Ta3SnS8 [#186]
functional: r2SCAN
electrons per atom (filled shells, Sn 5s): 1.7
band centre from the Fermi level (filled shells, Sn 5s): -6.03 eV
electrons per atom (filled shells, Sn 5p): 1.7
electrons per atom (filled shells, Ta 5d): 3.6
electrons per atom (filled shells, S 3p): 4.5
band centre from the Fermi level (filled shells, S 3p): -3.58 eV

C10H10F4N3NbO [#9]
functional: r²SCAN+rVV10
electron mass (along b): 2.6 m_e
electron mass (at 7° from the normal to the ab plane): 36 m_e

RhY2GeSi [#12]
functional: r2SCAN
interband ε2 (3 eV): 11
interband ε2 (5 eV): 8.9

Zn4AuSc [#191]
functional: r2SCAN
mean Bader basin volume (Sc): 11.1 Å³
mean Bader basin volume (Au): 22.6 Å³
mean Bader basin volume (Zn): 15.3 Å³

CuYPO [#129]
functional: r2SCAN
electrons per atom (filled shells, Y 4d): 1.4
band centre from the Fermi level (filled shells, Y 4d): -4.23 eV
electrons per atom (filled shells, Cu 3d): 9.6
band centre from the Fermi level (filled shells, Cu 3d): -3.48 eV
electrons per atom (filled shells, P 3p): 4.1
band centre from the Fermi level (filled shells, P 3p): -3.21 eV

CrVB4 [#191]
functional: r2SCAN
absorption of a small sphere in water (400 to 700 nm): 16 μm²/μm³
absorption of a small sphere in water (700 to 1350 nm): 4.1 μm²/μm³

ScLa2Tl3Se6 [#12]
functional: r²SCAN+rVV10
formation energy: -1.6 eV per atom

SrGa12O19 [P63mc]
functional: r2SCAN
calculated least direct gap: 2.89 eV